r2SCAN gives orthorhombic CdAlBiTe (Pca2₁, #29) a D_calc of 5.89 g/cm3, an energy above the lowest-energy combination of other phases of 6 meV atom⁻¹ and a cohesive energy per atom of 2.59 eV/atom.

r2SCAN predicts that the (001) face of monoclinic KYGeS₄ (P2₁, #4) has a surface energy per unit area of 0.2 J m-2.

r2SCAN gives rhombohedral Ir₃Te₂Se₆ (R3̄, #148) a formation energy from the elements of -0.3 eV/atom.

PBEsol gives monoclinic BaP₃ (C2/m, #12) (carriers: electrons, per-atom: 0.1) a superconducting transition temperature at a doping of 0.1 electrons per atom of 8.0 K, a superconducting transition temperature from anisotropic theory with 0.1 added electrons per atom of 8.5 K, a λ at an electron doping of 0.1 e/atom of 0.78 and a logarithmic moment ω_log of the Eliashberg function at a doping level of 0.1 e⁻/atom of 16.3 meV.

r2SCAN+rVV10 gives tetragonal AgIn₃As₂Se₂ (P4̄m2, #115) a D_calc of 5.66 g/cm3, an energy above the lowest-energy combination of other phases of 11 meV atom⁻¹, a cohesive energy per atom of 3.25 eV/atom and a density of states at the Fermi level of 0.00 per eV per atom.

r2SCAN+rVV10 predicts that rhombohedral SrBi₂Se₄ (R3̄m, #166) has a r2SCAN-BTE phonon thermal conductivity at 300 K, maximised over all directions of 2.85 W/mK.

r2SCAN predicts that the (311̄) face of monoclinic Nb₂NiSi₂ (C2/m, #12) (ISPIN = 1) has a work function Φ of 4.5 eV.

Boltzmann equation in r2SCAN+rVV10 predicts that monoclinic Bi₂OS₂ (C2/m, #12) has a fraction of the phonon thermal conductivity carried by interband tunneling at 300 K (r2SCAN BTE) of 8.00 %, a κph anisotropy ratio (max/min, 300 K, r2SCAN-BTE) of 4.50, a lattice thermal conductivity along the least conductive direction at 300 K (BTE, r2SCAN) of 1.01 W/mK, an average phonon linewidth-to-frequency ratio at 300 K from the Boltzmann transport equation with r2SCAN of 3.90 % and an isotropic average of the lattice thermal conductivity tensor at 300 K (Boltzmann transport, r2SCAN meta-GGA) of 2.34 W/mK.

r2SCAN gives the (112̄0) face of trigonal Ca₉Ge₃O₂ (P3̄m1, #164) a surface energy per unit area of 0.7 J m-2.

phonons at Γ and the response to a field (r2SCAN) gives tetragonal Ag₂MgSiTe₄ (I4̄, #82) (temperature: 900, bands: hse06, carriers: holes, doping: 19) a static dielectric constant used in AMSET of 9.8 and an effective polar optical phonon energy ħω_po of 23 meV.

Boltzmann equation in the hybrid HSE06 predicts that SrCdCl4 (I41/a) (temperature: 300) has a mean phonon thermal conductivity at 300 K from Boltzmann transport with the HSE06 hybrid functional of 0.80 W/mK, a HSE06-BTE phonon thermal conductivity at 300 K, minimised over all directions of 0.72 W/mK, a max-to-min anisotropy ratio of the phonon thermal conductivity at 300 K from HSE06 BTE calculations of 1.15, a mode-averaged relative phonon linewidth ⟨Γ/ω⟩ (HSE06 + BTE, 300 K) of 6.07 % and a wave-like tunneling fraction of κL at 300 K from the Boltzmann transport equation with HSE06 of 27.69 %.

r2SCAN predicts that rhombohedral Na₂ZnIn₃ (R3̄m, #166) has a volume of 25 A^3/atom.

r2SCAN gives Ruddlesden-Popper Ca₂MnO₄ (I4₁/acd, #142) a rigidity modulus of 85 GPa and a Young modulus of 217 GPa.

r2SCAN gives Co3Ga2Ge (Cmmm) a rigidity modulus of 79 GPa and a Young modulus of 208 GPa.

HSE06 gives LaLuO3 (Pnma) a formation energy from the elements of -3.6 eV/atom.

r2SCANh gives ZnBeTe2 (P-4m2) (remark: without LO-TO splitting) a highest-frequency Γ mode without LO–TO splitting of 467 1/cm.